compound; space group; case; theory; smallest-magnitude principal value of the ¹³C hyperfine tensor [MHz]; middle principal component of the carbon-13 HFC tensor (ordered by magnitude) [MHz]; A(¹³C) principal value (largest in magnitude) [MHz]; core spin-polarisation contribution to the ¹³C Fermi contact term [MHz]
4H-silicon carbide; -; Ni dopant on a Si site (NiSi), 4H polytype, charge +1, spin 1/2, on the hexagonal site of Si, about Cs symmetry, nucleus: C with 4 Si at 1.88 to 1.89 Å, 4.75 Å from the atom with the most spin; HSE06 hybrid DFT; 6.21; 6.24; 12.8; -2.03
C (carbon); Fd-3m, cubic; C-C pair (C_{i}–C_{i}), charge +1, spin 1/2, about C2h symmetry, nucleus: C with 4 C at 1.41 to 1.60 Å, 1.98 Å from the atom with the most spin, mean of 2 alike; HSE06 hybrid DFT; 30.4; 31.1; 38.6; -1.20